Calculated properties

ZnCoIr<sub>2</sub>(11-20) [R3m], film thickness 8.1 Å / HSE / DOS near E<sub>F</sub> (about ±0.2 eV) 0.330 states/eV per atom / spin polarisation near the Fermi level -13.14 % / largest atomic spin magnetic moment 2.363 μB
Sn<sub>4</sub>PdIr<sub>2</sub> [R-3m] / GGA-PBEsol / DOS near E<sub>F</sub> (about ±0.2 eV) 0.420 states/eV per atom / G<sub>VRH</sub> 46.07 GPa / VRH Young's modulus 124.2 GPa / C11 179.8 GPa / C12 122.3 GPa / C13 98.36 GPa
MoTa<sub>2</sub> [P4/nmm] / r²SCAN / DOS near E<sub>F</sub> (about ±0.2 eV) 0.857 states/eV per atom
FeCoPt2 [I4/mmm], (100) surface, 7.5 Å film / HSE / DOS near E<sub>F</sub> (about ±0.2 eV) 0.275 states/eV per atom / spin polarisation near the Fermi level -47.48 % / largest atomic spin magnetic moment 3.606 μB
NiPd<sub>4</sub>Fe<sub>4</sub>(110) [I4/mmm], film thickness 11.4 Å / HSE (remark: doubtful: the cells may be in different spin or electronic states, so their differences needn't come from the stated change) / DOS near E<sub>F</sub> (about ±0.2 eV) 0.322 states/eV per atom / spin polarisation near the Fermi level -29.87 %
VMo2CrN4 [P3m1], (11-20) surface, 6.9 Å film / r2SCAN+rVV10 / DOS near E<sub>F</sub> (about ±0.2 eV) 0.592 states/eV per atom
RhIr(110) [Pmmn], film thickness 6.6 Å / DFT-LDA / DOS near E<sub>F</sub> (about ±0.2 eV) 1.421 states/eV per atom
MnScSi(100) [P4/nmm], film thickness 9.4 Å / HSE / DOS near E<sub>F</sub> (about ±0.2 eV) 0.300 states/eV per atom / spin polarisation near the Fermi level 3.25 % / largest atomic spin magnetic moment 3.696 μB
Mg3Pt7 [C2/m] / r²SCAN / DOS near E<sub>F</sub> (about ±0.2 eV) 0.608 states/eV per atom
WTaSi [Ima2] / r2SCAN+rVV10 / DOS near E<sub>F</sub> (about ±0.2 eV) 0.648 states/eV per atom
VTi<sub>2</sub>C<sub>3</sub>(100) [I4/mmm], film thickness 7.5 Å / GGA-PBEsol / DOS near E<sub>F</sub> (about ±0.2 eV) 0.370 states/eV per atom
Zn<sub>6</sub>Au<sub>3</sub>Ca<sub>2</sub>(10-10) [P-62m], film thickness 13.2 Å / HSE (remark: doubtful) / DOS near E<sub>F</sub> (about ±0.2 eV) 0.314 states/eV per atom
NiVSi(100) [Pnma], film thickness 5.9 Å / GGA-PBEsol / DOS near E<sub>F</sub> (about ±0.2 eV) 0.751 states/eV per atom
InSc<sub>2</sub>S(11-20) [R3m], film thickness 7.0 Å / vdW-DF3-opt2 / DOS near E<sub>F</sub> (about ±0.2 eV) 0.861 states/eV per atom
RuV<sub>2</sub>Ti(110) [F-43m], film thickness 6.4 Å / r²SCAN / DOS near E<sub>F</sub> (about ±0.2 eV) 1.358 states/eV per atom
GaPt<sub>2</sub>YGe(100) [P4/nmm], film thickness 4.1 Å / r²SCAN / DOS near E<sub>F</sub> (about ±0.2 eV) 0.497 states/eV per atom